DFT results

compound & space group & method & remark & E_mix (ref. Hf3In4 and Zr3In4, both P4/mbm) [meV atom⁻¹] \\
\hline
Hf2ZrIn4 & P4/mbm & WC & doubtful: it includes the strain energy of another functional's geometry & 16.02 \\